Calculated properties

formula  symmetry  functional  result
LaGeN2F  Cmcm  PET-OMat-S (machine-learned potential)  V/N 16.3 Å3/atom
orthorhombic Pd4 Ta1 Ti1 Zn2  Cmmm  HSE06  electronic DOS in a window of about ±0.4 eV centered on the Fermi energy 0.294 states/eV per atom; spin polarization P close to the Fermi level 29.91 %; G_VRH 66.81 GPa; modulus of elasticity (Hill average) 177.6 GPa; ω_max(Γ) of the simulation cell 245.3 cm⁻¹; largest local magnetic moment (spin contribution) 0.843 Bohr magnetons